Simulation summary

- MgZrCo₂ (Fm3̄m, #225), +1.5% biaxial strain in the (110) plane: PBEsol atomic volume 14.4 Å³/atom
- Rh₄LiGaGe₂ (P4/mmm, #123): r²SCAN atomic volume 13.2 Å³/atom
- Cd₂AlIn₃Se₈ (R3̄m, #166): r²SCAN atomic volume 25.8 Å³/atom
- Ti₃Si₄Ge₂ (C2, #5): r²SCAN atomic volume 14.6 Å³/atom
- ZrRuCoGe (F4̄3m, #216): LDA atomic volume 13.9 Å³/atom
- Pd2Al (Pnma): PBEsol atomic volume 14.1 Å³/atom
- C₆H₅IN₂ (P1̄, #2), at 4 GPa: r2SCAN+D3(BJ) atomic volume 10.6 Å³/atom
- Sc₄NiPt₃Cu₄Sn₄ (P4̄3m, #215): PBEsol atomic volume 16.3 Å³/atom
- TeAs₂ (P3̄m1, #164), at 1 GPa: PET-MAD-S 1.6+D3(BJ) (machine-learned potential) atomic volume 24.8 Å³/atom
- YTaN₂O (P3₂21, #154): MACE-MPA-0 (machine-learned potential) atomic volume 12.7 Å³/atom
- RuCo₅Cu₂ (Immm, #71): MACE-MPA-0 (machine-learned potential) atomic volume 11.6 Å³/atom
- TaIrNi2 (P4/mmm): PBEsol atomic volume 12.9 Å³/atom
- In₃Al₅As₃Sb₅ (R3m, #160): r²SCAN atomic volume 29.0 Å³/atom
- In4As3PS4 (Cm): PBEsol atomic volume 21.0 Å³/atom
- CaCdAs (C2/m, #12): OFR2 atomic volume 25.0 Å³/atom
- BaCuSn₃ (I4mm, #107): r²SCAN atomic volume 27.0 Å³/atom